{"compound": "Ti4N3", "space_group": "Cmmm", "system": "-1.5% strain applied along the [010] axis", "method": "r²SCAN", "volume [Å³ per atom]": 10.7}